- BaInP in Pnma: r2SCAN+rVV10 shear modulus 28.3 GPa, elastic modulus (E) 70.1 GPa, Poisson's ratio ν 0.24, mass per unit volume 5.24 g/cc, B 44.4 GPa, Ranganathan–Ostoja-Starzewski anisotropy index 0.06
- NiRuPt2 in I4/mmm: r²SCAN computed band-gap energy 0.00 eV